Calculated properties

Calculations on the Ta-Al pair (Ta_Hf–Al_Hf) in monoclinic HfO2 (P2_1/c, no. 14) (charge +1, spin 1/2, about C1 symmetry, nucleus: O with 1 Al at 1.84 Å and 2 Hf at 2.04 to 2.14 Å, 2.64 Å from the atom with the most spin) with r²SCAN on HSE06 geometries (remark: a lower, rearranged state exists) yield an oxygen-17 quadrupole coupling constant (QCC) of -1.00 MHz and a local spin population from Voronoi analysis of 0.068 electrons.